First-principles data

Crystal & Symmetry & System & Functional & Remark & Result & measured \\
\hline
Re$_3$Ru & No. 44 & - & DFT (r2SCAN) & - & mean atomic volume 14.4 Å³/atom & - \\
Ag$_2$CuInS$_4$ & No. 82 & - & DFT (LDA) & - & average DOS within approximately ±0.2 eV of the Fermi level 0.711 states/eV per atom & - \\
Y2CN2O2 & P-3m1 & (11-20) surface, 7.4 Å film & HSE12 & - & calculated E$_g$ (direct) 4.459 eV & - \\
Cs$_2$CuNiAs$_2$ & No. 1 & - & PET-OMat-S (machine-learned potential) & - & excess enthalpy over a mechanical mixture of C2/m CsCuAs and C2/m CsNiAs 13.52 meV atom⁻¹ & - \\
Ta$_6$MnAl$_6$ & No. 166 & W atom occupying a Ta lattice site (14-fold site), site fraction 1/24 & DFT (r2SCAN) & not the ground state & ΔE$_{sub}$ 0.45 eV & - \\
BaMg$_2$Ag$_2$Ga$_2$ & No. 166 & Zn atom occupying a Ga lattice site, site fraction 1/8 & hybrid DFT (HSE06) & - & ΔE$_{sub}$ 0.37 eV & - \\
AuCu3 & I4/mmm & neutral Cu vacancy (site 1 of 2), 32-atom cell & DFT (PBEsol) & - & average DOS within approximately ±0.4 eV of the Fermi level 0.307 states/eV per atom & - \\
SrMg$_8$Ir$_4$ & No. 139 & neutral B interstitial, relative to the pure elements, supercell of 52 atoms & hybrid DFT (HSE06) & doubtful: it includes the strain energy of another functional's geometry & defect formation enthalpy ΔH$_f$ 0.22 eV & - \\
ordered Mg$_{0.5}$Zn$_{0.5}$Au & No. 71 & - & OFR2 & - & average DOS within approximately ±0.4 eV of the Fermi level 0.242 states/eV per atom & - \\
LaCoC & No. 131 & neutral C interstitial, 24-site supercell & rMGGAC & - & average DOS within approximately ±0.4 eV of the Fermi level 0.573 states/eV per atom & - \\
Sc4Al3N7 & R3m & - & DFT (r2SCAN) & - & formation energy -1.79 eV atom⁻¹ & - \\
SrPb$_2$O$_2$Cl$_2$ & No. 12 & free-standing 2D crystal, layer count 1 & TASK & - & calculated E$_g$ (direct) 4.727 eV & - \\
BaSr$_5$O$_6$ & No. 12 & - & DFT (r2SCAN) & - & formation energy -2.96 eV atom⁻¹ & - \\
Zr$_4$InGeN$_2$ & No. 187 & - & DFT (r2SCAN) & - & a 3.298 Å; unit cell dimension c 14.16 Å; crystal density 7.225 g/cm^3; average distance from each atom to its closest neighbor 2.451 Å; minimum distance between any two atoms 2.267 Å & - \\
Rh$_2$PdSn & No. 139 & neutral Pd vacancy, relative to the pure elements, supercell of 32 atoms & OFR2 & doubtful: it includes the strain energy of another functional's geometry & defect formation enthalpy ΔH$_f$ 1.06 eV & - \\
Y$_6$CoCu$_5$ & No. 71 & - & DFT (LDA) & - & calculated band-gap energy 0.00 eV & - \\
MgPd$_2$As(0 0 1) slab & No. 63 & 3.6 Å thick film & DFT (r2SCAN) & - & average DOS within approximately ±0.2 eV of the Fermi level 0.315 states/eV per atom & - \\
RhSeSO8 & Cm & - & rev-vdW-DF2 & - & crystal density 3.765 g/cm^3; average distance from each atom to its closest neighbor 1.626 Å; a 9.004 Å; length of lattice vector b 7.226 Å; unit cell dimension c 4.696 Å; lattice angle β of the conventional cell 99.20 deg & - \\
PtSeTe & No. 156 & neutral Pt interstitial, 45-site supercell & r²SCAN+D3(BJ) & - & average DOS within approximately ±0.4 eV of the Fermi level 0.359 states/eV per atom & - \\
MnPd$_3$Ga$_2$(1 1 0) slab & No. 123 & 4.4 Å thick film & hybrid DFT (HSE06) & - & average DOS within approximately ±0.2 eV of the Fermi level 0.419 states/eV per atom; maximum local spin moment 4.511 μB & - \\
full-Heusler ZrNi$_2$Sn & - & - & DFT (PBEsol) & - & formation energy -0.57 eV atom⁻¹ & - \\
Au$_3$Cu & No. 59 & - & hybrid DFT (HSE06) & - & calculated band-gap energy 0.00 eV & Au3Cu (ordered L1_2, Pm-3m): band gap = 0 eV (metallic, no gap) \\
CaPtSi & No. 198 & - & DFT (r2SCAN) & - & calculated band-gap energy 0.00 eV & - \\
ordered GeS$_{0.5}$Te$_{0.5}$(1 1 0) slab & No. 11 & 6.6 Å thick film & HSEsol+SOC & - & electron affinity (EA) 3.81 eV & - \\
Y$_2$Pt$_6$P(0001) slab & No. 166 & 22.7 Å thick film & DFT (PBEsol) & - & average DOS within approximately ±0.2 eV of the Fermi level 0.294 states/eV per atom & - \\
Co$_3$Pd & No. 123 & Au atom occupying a Pd lattice site, site fraction 1/8 & DFT (PBEsol) & - & ΔE$_{sub}$ 0.34 eV & - \\
YRu$_4$P$_2$(0 0 1) slab & No. 136 & 7.5 Å thick film & vdW-DF2 & - & electron work function 4.17 eV & - \\
HfZr$_3$STe$_7$ & No. 156 & neutral Zr antisite on the Te site (site 4 of 7), relative to the pure elements, supercell of 48 atoms & rVV10 & - & defect formation enthalpy ΔH$_f$ 2.97 eV & - \\
MgPt$_5$P & No. 123 & Cl atom occupying a P lattice site, site fraction 1/4 & HISS & - & average DOS within approximately ±0.4 eV of the Fermi level 0.286 states/eV per atom & - \\
Ni$_3$PtTiSi$_3$ & No. 35 & - & DFT (PBEsol) & doubtful: the cell and its end members may not have kept one structure & excess enthalpy over a mechanical mixture of Cmm2 Ni$_4$TiSi$_3$ and Cmm2 Pt$_4$TiSi$_3$ 42.74 meV atom⁻¹ & - \\
B2 FeAl & - & Pt atom occupying a Fe lattice site, 6.25% Pt-doped & DFT (r2SCAN) & doubtful: the cells may be in different spin or electronic states, so their differences needn't come from the stated change & a 2.926 Å; mean distance between the dopant and its 8 nearest neighbours 2.602 Å; ΔV/V (per-atom volumes) 8.232 % & - \\
TiNb$_2$Al$_2$ & No. 127 & Hf atom occupying a Ti lattice site, site fraction 1/6 & DFT (LDA) & - & average DOS within approximately ±0.4 eV of the Fermi level 0.771 states/eV per atom & - \\